Calculated properties

[r²SCAN ΔSCF on r²SCAN+rVV10 geometries] clean NiAl(110) surface, F atom (in C4F4; bonded to C; F-C 1.31 Å; one of 2 alike) of reacted hexafluorobutadiene (split into 2 × F (on Al) and C4F4 (on Al and Ni)), adsorption density 1.08 nm⁻² (remark: its lab check passed, but had no case like this; other products may be lower): F 1s core-electron binding energy (CEBE) from EF on a scale anchored to one measured line = 687.43 eV